rev-vdW-DF2 run on Na4H3F (Pm-3m), +0.5% [110] uniaxial strain finished: volume = 13.7 Å³ per atom
GFN1-xTB (tight binding) run on SnSi5C6 (R3), (0001) in-plane biaxial strain of -1.6% finished: volume = 11.3 Å³ per atom
DFT-PBE run on Hf2MoCN2 (P3m1), (0001) in-plane biaxial strain of -1.5% finished: volume = 11.2 Å³ per atom
DFT-r2SCAN run on Au2Na (Fd-3m) finished: density of states within about 0.2 eV of the Fermi level = 0.239 states/eV per atom